First-principles data

* In5As2P2Sb [P1], ordering with P1 symmetry, 56% of pairs unlike: MACE-MPA-0 (machine-learned potential) volume 29.4 A^3/atom